First-principles data

Ba3HfV2O9 (space group C2, no. 5), at T = 600 K by r2SCAN+U => median mean free path of heat-carrying phonons 18 nm, median heat-carrier speed 3.0 km/s, median relaxation time of heat-carrying phonons 5.3 ps
ordered Mg0.75Hg0.25Se (space group P-43m, no. 215), at T = 300 K by r2SCAN+rVV10 => median mean free path of heat-carrying phonons 16 nm, median heat-carrier speed 1.8 km/s, median relaxation time of heat-carrying phonons 9.4 ps
Ba2Co(BO3)2 (space group C2/m, no. 12), at T = 300 K by r2SCAN+U => median mean free path of heat-carrying phonons 9.2 nm, median heat-carrier speed 2.4 km/s, median relaxation time of heat-carrying phonons 3.6 ps
monoclinic Dy2O3 (space group C2/m), at 300 K by r2SCAN => median mean free path of heat-carrying phonons 25 nm, median heat-carrier speed 2.7 km/s, median relaxation time of heat-carrying phonons 8.4 ps